crystal  symmetry  method  ΔEf [eV atom⁻¹]
hexagonal Ca3Cu3As2Sb  P-62m  MACE-MPA-0 (machine-learned potential)  -0.69
tetragonal Sr2Pt3Sb4  P-4m2  GGA-PBEsol  -0.68